{"compound": "Ba2Pd4ZnAs3", "space_group": "P-4m2", "system": "neutral Zn-on-As antisite (4-fold site), 30-atom cell, from the pure elements", "method": "PBEsol", "formation energy [eV]": 1.05}
{"compound": "Zr2Nb2WC5", "space_group": "Cm", "system": "v_C⁰ (site 2 of 5), 30-atom simulation cell, with respect to the elemental phases", "method": "HSE06", "remark": "doubtful: it includes the strain energy of another functional's geometry", "formation energy [eV]": 0.15}